| crystal | space group | method | result |
|---|---|---|---|
| C14 WBe₂ | P6₃/mmc | r²SCAN | ε″ (interband, 3 eV) 20; ε″ (interband, 5 eV) 12 |
| La5Sb4As | I4/mmm | r2SCAN+rVV10 | ε″ (interband, 0.5 eV) 7.1; ε″ (interband, 0.75 eV) 11; ε″ (interband, 1 eV) 11; ε″ (interband, 1.25 eV) 11; ε″ (interband, 1.5 eV) 11; ε″ (interband, 2 eV) 8.6 |
| SrCaMg | P4/nmm | r²SCAN | ε″ (interband, 3 eV) 1.4; ε″ (interband, 5 eV) 2.6 |
| Pd₉Ge₂Bi | P4/mmm | r²SCAN | ε″ (interband, 3 eV) 13; ε″ (interband, 5 eV) 6.9 |
| Mg₄Pt₂In₅ | P2/m | r²SCAN | ε″ (interband, 0.5 eV) 169; ε″ (interband, 0.75 eV) 92; ε″ (interband, 1 eV) 60; ε″ (interband, 1.25 eV) 40; ε″ (interband, 1.5 eV) 31; ε″ (interband, 2 eV) 19 |
| SnTa3Te6 | P63/mcm | r2SCAN+rVV10 | ε″ (interband, 3 eV) 11; ε″ (interband, 5 eV) 9.6 |
| Y4ScRu5 | P4/mmm | r²SCAN | ε″ (interband, 0.5 eV) 27; ε″ (interband, 0.75 eV) 9.7; ε″ (interband, 1 eV) 5.0; ε″ (interband, 1.25 eV) 7.8; ε″ (interband, 1.5 eV) 8.5; ε″ (interband, 2 eV) 11 |
| LaYPd₅Si₂ | P4/mmm | r²SCAN | ε″ (interband, 0.5 eV) 39; ε″ (interband, 0.75 eV) 48; ε″ (interband, 1 eV) 30; ε″ (interband, 1.25 eV) 25; ε″ (interband, 1.5 eV) 29; ε″ (interband, 2 eV) 28 |
| YMgAu₂Ga₂ | P-3m1 | r²SCAN | ε″ (interband, 0.5 eV) 37; ε″ (interband, 0.75 eV) 38; ε″ (interband, 1 eV) 41; ε″ (interband, 1.25 eV) 18; ε″ (interband, 1.5 eV) 14; ε″ (interband, 2 eV) 7.9 |
| La₂MgGe₂ | P4/mbm | r²SCAN | ε″ (interband, 0.5 eV) 11; ε″ (interband, 0.75 eV) 14; ε″ (interband, 1 eV) 13; ε″ (interband, 1.25 eV) 15; ε″ (interband, 1.5 eV) 16; ε″ (interband, 2 eV) 22 |
| CaMgZn₂Ga₂ | P-3m1 | r²SCAN | ε″ (interband, 3 eV) 15; ε″ (interband, 5 eV) 6.3 |
| AcH₂ | Fm-3m | r²SCAN | ε″ (interband, 3 eV) 2.6; ε″ (interband, 5 eV) 2.8 |
| Ca₃Ag₃Ga₈ | Immm | r²SCAN | ε″ (interband, 3 eV) 18; ε″ (interband, 5 eV) 4.7 |
| V6W5Ge | Immm | r²SCAN | ε″ (interband, 0.5 eV) 79; ε″ (interband, 0.75 eV) 67; ε″ (interband, 1 eV) 60; ε″ (interband, 1.25 eV) 48; ε″ (interband, 1.5 eV) 37; ε″ (interband, 2 eV) 26 |
| Zr₃AgO | Pm-3m | r²SCAN | ε″ (interband, 3 eV) 11; ε″ (interband, 5 eV) 7.6 |
| Sr₂Cu₃InGa₄ | P-4m2 | r²SCAN | ε″ (interband, 0.5 eV) 87; ε″ (interband, 0.75 eV) 40; ε″ (interband, 1 eV) 27; ε″ (interband, 1.25 eV) 19; ε″ (interband, 1.5 eV) 19; ε″ (interband, 2 eV) 14 |
| TiNi₄Ga₃ | P4/mmm | r²SCAN | ε″ (interband, 3 eV) 14; ε″ (interband, 5 eV) 8.8 |
| Cu₂Zn | Cmmm | r²SCAN | ε″ (interband, 0.5 eV) 74; ε″ (interband, 0.75 eV) 19; ε″ (interband, 1 eV) 6.4; ε″ (interband, 1.25 eV) 3.1; ε″ (interband, 1.5 eV) 1.9; ε″ (interband, 2 eV) 1.6 |
| HfCuSi | Pnma | r²SCAN | ε″ (interband, 0.5 eV) 37; ε″ (interband, 0.75 eV) 32; ε″ (interband, 1 eV) 29; ε″ (interband, 1.25 eV) 23; ε″ (interband, 1.5 eV) 18; ε″ (interband, 2 eV) 19 |
| Pt₃Si₄ | C2/m | r²SCAN | ε″ (interband, 3 eV) 10; ε″ (interband, 5 eV) 8.9 |
| Y₄HfZn₅ | P4/mmm | r²SCAN | ε″ (interband, 3 eV) 13; ε″ (interband, 5 eV) 5.3 |
| Y₃AuGa₃ | C2/m | r²SCAN | ε″ (interband, 0.5 eV) 43; ε″ (interband, 0.75 eV) 46; ε″ (interband, 1 eV) 37; ε″ (interband, 1.25 eV) 29; ε″ (interband, 1.5 eV) 21; ε″ (interband, 2 eV) 14 |
| Ca₅Mg₄Ag | P4/mmm | r²SCAN | ε″ (interband, 0.5 eV) 20; ε″ (interband, 0.75 eV) 6.2; ε″ (interband, 1 eV) 5.6; ε″ (interband, 1.25 eV) 9.7; ε″ (interband, 1.5 eV) 7.4; ε″ (interband, 2 eV) 7.9 |
| W₄B₃ | C2/m | r²SCAN | ε″ (interband, 0.5 eV) 80; ε″ (interband, 0.75 eV) 50; ε″ (interband, 1 eV) 44; ε″ (interband, 1.25 eV) 32; ε″ (interband, 1.5 eV) 24; ε″ (interband, 2 eV) 16 |
| Th2FeB10 | Pbam | r²SCAN | ε″ (interband, 3 eV) 12; ε″ (interband, 5 eV) 9.9 |
| Sr₃Ga₂Ge₄ | C2/m | r²SCAN | ε″ (interband, 0.5 eV) 11; ε″ (interband, 0.75 eV) 11; ε″ (interband, 1 eV) 12; ε″ (interband, 1.25 eV) 18; ε″ (interband, 1.5 eV) 18; ε″ (interband, 2 eV) 18 |
| La₂MgAs₂ | P4/mbm | r2SCAN+rVV10 | ε″ (interband, 0.5 eV) 13; ε″ (interband, 0.75 eV) 6.3; ε″ (interband, 1 eV) 4.8; ε″ (interband, 1.25 eV) 7.2; ε″ (interband, 1.5 eV) 17; ε″ (interband, 2 eV) 18 |
| Zr₆GaBi₂ | P-62m | r²SCAN | ε″ (interband, 0.5 eV) 31; ε″ (interband, 0.75 eV) 35; ε″ (interband, 1 eV) 38; ε″ (interband, 1.25 eV) 32; ε″ (interband, 1.5 eV) 29; ε″ (interband, 2 eV) 21 |
| TaP₂Se₆ | R3 | r2SCAN+rVV10 | ε″ (interband, 0.5 eV) 12; ε″ (interband, 0.75 eV) 13; ε″ (interband, 1 eV) 2.9; ε″ (interband, 1.25 eV) 0.82; ε″ (interband, 1.5 eV) 3.9; ε″ (interband, 2 eV) 11 |
| Al2Ti5N3 | R-3m | r²SCAN | ε″ (interband, 0.5 eV) 47; ε″ (interband, 0.75 eV) 38; ε″ (interband, 1 eV) 30; ε″ (interband, 1.25 eV) 33; ε″ (interband, 1.5 eV) 35; ε″ (interband, 2 eV) 19 |
| Ba3Au2Ga4 | C2/m | r²SCAN | ε″ (interband, 3 eV) 6.6; ε″ (interband, 5 eV) 6.5 |
| SrNiRuGa₂ | I-4m2 | r²SCAN | ε″ (interband, 3 eV) 8.5; ε″ (interband, 5 eV) 4.4 |